Simulation summary

r2SCAN meta-GGA run on scandium hafnium nitride (Sc3HfN4) (Cmmm) finished: enthalpy of formation = -2.2 eV per atom
DFT (PBEsol) run on Hf3NH2 (R-3m) finished: enthalpy of formation = -1.0 eV per atom
r2SCAN meta-GGA run on cobalt copper silicide (CoCuSi4) (R-3m) finished: enthalpy of formation = -0.1 eV per atom
r2SCAN meta-GGA run on zirconium tantalum carbide (Zr3Ta3C) (Fd-3m) finished: enthalpy of formation = -0.2 eV per atom
r2SCAN meta-GGA run on Tl2CuCdScTe4 (Cm) finished: enthalpy of formation = -0.7 eV per atom
r2SCAN meta-GGA run on beryllium nitride (Be3N2) (Ia-3) finished: enthalpy of formation = -1.2 eV per atom [measured: formation enthalpy = -589.9 kJ/mol (298 K)]
PBE0 run on MoBO3 (R-3c) finished: enthalpy of formation = -2.1 eV per atom
r2SCAN meta-GGA run on Ra-Ba-Ir-Au compound Ra3Ba3IrAu (R3) finished: enthalpy of formation = -0.3 eV per atom